First-principles data

Within r2SCAN, BaPtZn in P6_3/mmc is found to have a states at the Fermi level of 0.39 per eV per atom.
Within r2SCAN+rVV10, Rb4TlNp3Se8 in R-3m is found to have a states at the Fermi level of 0.30 per eV per atom.